{"compound": "an isolated pair of neutral Li and Ga atoms", "system": "lowest electronic state found", "method": "scalar-relativistic r2SCAN", "highest occupied orbital energy (2.2 Å apart) [eV]": -3.21}
{"compound": "single gas-phase pair of neutral Al and Sn atoms", "system": "lowest-energy electronic state found", "method": "scalar-relativistic r2SCAN", "remark": "the basis may hold a barely bound electron too tightly", "highest occupied orbital energy (0.4 Å apart) [eV]": -0.51}